Formula & Symmetry & Functional & Result \\
\hline
Zn₆LaCa₂ & P6/mmm & DFT-r2SCAN & unscreened Drude plasma frequency ħω_p 4.55 eV; minimum unscreened ħω_p over polarizations 3.99 eV; lowest plasmon energy 11.94 eV; −ε_1/ε_2 at 633 nm 1.8; opaque-surface solar absorptance α_sol 25 %; visible light transmittance of a 10 nm film 43 % \\
BaCu2Ga2 & I4/mmm & DFT-r2SCAN & unscreened Drude plasma frequency ħω_p 4.97 eV; minimum unscreened ħω_p over polarizations 4.06 eV; lowest plasmon energy 10.88 eV; −ε_1/ε_2 at 633 nm 0.61; opaque-surface solar absorptance α_sol 39 %; visible light transmittance of a 10 nm film 31 % \\
IrRuAcGe₂ & I4̄m2 & DFT-r2SCAN & unscreened Drude plasma frequency ħω_p 3.85 eV; minimum unscreened ħω_p over polarizations 2.99 eV; lowest plasmon energy 14.24 eV; opaque-surface solar absorptance α_sol 51 %; visible light transmittance of a 10 nm film 29 %; bandwidth of hyperbolic dispersion 0.17 eV \\
Hf2Nb2Ru & I4/mmm & DFT-r2SCAN & unscreened Drude plasma frequency ħω_p 4.91 eV; minimum unscreened ħω_p over polarizations 2.69 eV; lowest plasmon energy 14.69 eV; opaque-surface solar absorptance α_sol 38 %; visible light transmittance of a 10 nm film 19 %; bandwidth of hyperbolic dispersion 0.00 eV \\
CuPtSb₄ & P2₁/c & DFT-r2SCAN & unscreened Drude plasma frequency ħω_p 4.06 eV; minimum unscreened ħω_p over polarizations 3.87 eV; lowest plasmon energy 16.37 eV; −ε_1/ε_2 at 633 nm 0.03; opaque-surface solar absorptance α_sol 39 %; visible light transmittance of a 10 nm film 15 % \\
IrNiBa₂Si₂ & P4̄m2 & r2SCAN+rVV10 & unscreened Drude plasma frequency ħω_p 2.87 eV; minimum unscreened ħω_p over polarizations 2.02 eV; lowest plasmon energy 10.76 eV; −ε_1/ε_2 at 633 nm 0.09; opaque-surface solar absorptance α_sol 51 %; visible light transmittance of a 10 nm film 42 % \\
IrFe₃Hf₂ & P6₃/mmc & DFT-r2SCAN & unscreened Drude plasma frequency ħω_p 3.03 eV; lowest plasmon energy 18.78 eV; −ε_1/ε_2 at 633 nm 0.05; opaque-surface solar absorptance α_sol 38 %; visible light transmittance of a 10 nm film 17 %; bandwidth of hyperbolic dispersion 0.00 eV \\
SnGaCu₂Ba & P4/nmm & DFT-r2SCAN & unscreened Drude plasma frequency ħω_p 4.33 eV; minimum unscreened ħω_p over polarizations 1.84 eV; lowest plasmon energy 11.54 eV; −ε_1/ε_2 at 633 nm 0.64; opaque-surface solar absorptance α_sol 38 %; visible light transmittance of a 10 nm film 32 % \\
Al₃AgCa₃ & C2/m & DFT-r2SCAN & unscreened Drude plasma frequency ħω_p 3.16 eV; minimum unscreened ħω_p over polarizations 2.47 eV; lowest plasmon energy 11.50 eV; −ε_1/ε_2 at 633 nm 0.57; opaque-surface solar absorptance α_sol 37 %; visible light transmittance of a 10 nm film 35 % \\
LaFeGeN & P4/nmm & DFT-r2SCAN & unscreened Drude plasma frequency ħω_p 3.31 eV; minimum unscreened ħω_p over polarizations 2.08 eV; lowest plasmon energy 14.08 eV; opaque-surface solar absorptance α_sol 61 %; visible light transmittance of a 10 nm film 41 %; bandwidth of hyperbolic dispersion 0.00 eV \\
RhMg₂Sr & Cmcm & DFT-r2SCAN & unscreened Drude plasma frequency ħω_p 3.97 eV; minimum unscreened ħω_p over polarizations 3.31 eV; lowest plasmon energy 7.11 eV; −ε_1/ε_2 at 633 nm 0.60; opaque-surface solar absorptance α_sol 36 %; visible light transmittance of a 10 nm film 34 % \\
AuPd₇Se₂ & I4/mmm & DFT-r2SCAN & unscreened Drude plasma frequency ħω_p 4.15 eV; minimum unscreened ħω_p over polarizations 3.74 eV; −ε_1/ε_2 at 633 nm 0.18; opaque-surface solar absorptance α_sol 38 %; visible light transmittance of a 10 nm film 24 %; bandwidth of hyperbolic dispersion 0.00 eV \\
Mg12RhCu6 & Im-3 & DFT-r2SCAN & unscreened Drude plasma frequency ħω_p 5.24 eV; lowest plasmon energy 11.08 eV; −ε_1/ε_2 at 633 nm 1.4; opaque-surface solar absorptance α_sol 22 %; visible light transmittance of a 10 nm film 24 %; mean ε2 over 800–2500 nm (interband only, no Drude term) 58 \\
Rh₂MnSc & P4/mmm & DFT-r2SCAN & unscreened Drude plasma frequency ħω_p 4.92 eV; lowest plasmon energy 10.00 eV; −ε_1/ε_2 at 633 nm 0.10; opaque-surface solar absorptance α_sol 44 %; visible light transmittance of a 10 nm film 31 %; bandwidth of hyperbolic dispersion 0.00 eV \\
FeMoV₆ & Cmmm & DFT-r2SCAN & unscreened Drude plasma frequency ħω_p 5.41 eV; minimum unscreened ħω_p over polarizations 4.95 eV; lowest plasmon energy 10.76 eV; −ε_1/ε_2 at 633 nm 0.15; opaque-surface solar absorptance α_sol 34 %; visible light transmittance of a 10 nm film 17 % \\
GaPd₂Y & P6₃/mmc & DFT-r2SCAN & unscreened Drude plasma frequency ħω_p 5.23 eV; minimum unscreened ħω_p over polarizations 4.14 eV; lowest plasmon energy 12.56 eV; −ε_1/ε_2 at 633 nm 0.79; opaque-surface solar absorptance α_sol 36 %; visible light transmittance of a 10 nm film 51 % \\
ZrHf₃CN₃ & Pm3̄m & DFT-r2SCAN & unscreened Drude plasma frequency ħω_p 7.42 eV; lowest plasmon energy 2.83 eV; width of the transparency window above the plasmon 0.00 eV; −ε_1/ε_2 at 633 nm 3.5; opaque-surface solar absorptance α_sol 21 %; visible light transmittance of a 10 nm film 69 % \\
Ga₂Ag₄Sr & P4₂/mnm & DFT-r2SCAN & unscreened Drude plasma frequency ħω_p 4.96 eV; minimum unscreened ħω_p over polarizations 4.81 eV; lowest plasmon energy 8.82 eV; −ε_1/ε_2 at 633 nm 0.65; opaque-surface solar absorptance α_sol 31 %; visible light transmittance of a 10 nm film 28 % \\
PdPtAgBi & F-43m & DFT-r2SCAN & unscreened Drude plasma frequency ħω_p 5.47 eV; lowest plasmon energy 11.44 eV; opaque-surface solar absorptance α_sol 41 %; visible light transmittance of a 10 nm film 25 %; mean ε2 over 800–2500 nm (interband only, no Drude term) 32 \\
GaMnNbC & P3̄m1 & DFT-r2SCAN & unscreened Drude plasma frequency ħω_p 3.66 eV; minimum unscreened ħω_p over polarizations 2.14 eV; lowest plasmon energy 19.83 eV; opaque-surface solar absorptance α_sol 46 %; visible light transmittance of a 10 nm film 21 %; bandwidth of hyperbolic dispersion 0.03 eV \\
B20 iron germanide & - & DFT-r2SCAN & unscreened Drude plasma frequency ħω_p 1.53 eV; lowest plasmon energy 19.66 eV; opaque-surface solar absorptance α_sol 48 %; visible light transmittance of a 10 nm film 21 %; mean ε2 over 800–2500 nm (interband only, no Drude term) 30 \\
Sc2Co3Si4 & Cmce & DFT-r2SCAN & unscreened Drude plasma frequency ħω_p 3.05 eV; minimum unscreened ħω_p over polarizations 2.71 eV; lowest plasmon energy 19.22 eV; opaque-surface solar absorptance α_sol 47 %; visible light transmittance of a 10 nm film 29 %; bandwidth of hyperbolic dispersion 0.00 eV \\
MoWNb & P3m1 & DFT-r2SCAN & unscreened Drude plasma frequency ħω_p 7.61 eV; minimum unscreened ħω_p over polarizations 7.55 eV; lowest plasmon energy 10.78 eV; −ε_1/ε_2 at 633 nm 0.12; opaque-surface solar absorptance α_sol 34 %; visible light transmittance of a 10 nm film 17 % \\
Nb2V4Si3C3 & C2/c & DFT-r2SCAN & unscreened Drude plasma frequency ħω_p 3.16 eV; minimum unscreened ħω_p over polarizations 2.28 eV; lowest plasmon energy 21.90 eV; opaque-surface solar absorptance α_sol 44 %; visible light transmittance of a 10 nm film 26 %; bandwidth of hyperbolic dispersion 0.00 eV \\